DFT results

crystal & symmetry & case & method & remark & energy of substitution [eV] \\
\hline
Hf2RhRu & #225 & palladium at the rhodium position (Pd_{Rh}), 1 in 8 & SevenNet-l3i5 (machine-learned potential) & - & 0.70 \\
CaRu4Sn6 & #121 & bismuth at the tin position (Bi_{Sn}) (site 1 of 2), 1 in 18 & rVV10 & doubtful: it includes the strain energy of another functional's geometry & 0.36 \\
C2WY & #62 & silicon at the carbon position (Si_{C}) (next to 2 W), 1 in 16 & PBEsol & - & 1.91 \\
Sc3Te4 & Cmmm & Br substituting for Te (5-fold site), 1 in 16 & LDA & doubtful: it includes the strain energy of another functional's geometry & -0.29 \\